Simulation summary

Within PBEsol, the band of the O-C stretch of CH3 bonded to O (the lower in wavenumber of 2 such; one mode per cell) at the reacting site after the step O-Hf(OMe)3* + H2O → O-Hf(OH)(OMe)2* + MeOH (earlier: Hf(OMe)4 monomer binds at O-H and loses OMe as MeOH) on alpha-cristobalite SiO2 (101) surface carrying 4.9 × 10¹⁴ single silanols/cm² (A_cell = 1.6 nm²) (remark: not checked against measurements; the product may have lower forms) is found to have an infrared band strength per cell for out-of-plane polarisation of 11 km/mol.
The band of the bend of SiH bonded to four Si (2 modes per cell) at the reacting site after the step Si2H6(g) → Si2H5* + H* (at an adatom and the nearest rest atom (bare Si and bare Si)) on clean Si(111)-2×2 with adatoms (1.5 nm² cell) was studied in r²SCAN+rVV10 (remark: not checked against measurements; the product may have lower forms), where its infrared band strength per cell for out-of-plane polarisation equals 0.0 km/mol.